First-principles data

Compound & System & Theory & Remark & Mean bond length of NH bound to 3 cations (at the surface) [Å] & Mean Bader charge of NH bound to 3 cations (at the surface) [e] & Mean bond length of NH2 bound to 2 cations (at the surface) [Å] & Mean Bader charge of NH2 bound to 2 cations (at the surface) [e] & Mean bond length of O bound to 3 cations (at the surface) [Å] & Mean Bader charge of O bound to 3 cations (at the surface) [e] \\
\hline
free-standing Hf$_{0.5}$Zr$_{0.5}$O$_{2}$ slab (parent phase: tetragonal P42/nmc, orientation: (112), cation layers: 8) & indices based on a 3.6 × 3.6 × 5.2 Å unit cell, alternating Hf/Zr layers, 3 NH substituted for O per 37 Å² on each side & r2SCAN+rVV10 & not checked against measurements & 2.27 & -1.23 & 2.38 & -0.67 & 2.13 & -1.33 \\